Simulation summary

Mn3SeO6 in R-3, No. 148 (cell parameters taken from Mn3TeO6) was studied in PBE, where its average DOS within approximately ±0.4 eV of the Fermi level equals 0.281 states/eV per atom, its spin polarization near EF equals 95.40 % and its largest atomic spin magnetic moment equals 4.056 μB.

Within MS2, TaNbSeSTe2 in P3m1, No. 156 is found to have an average DOS within approximately ±0.4 eV of the Fermi level of 0.718 states/eV per atom.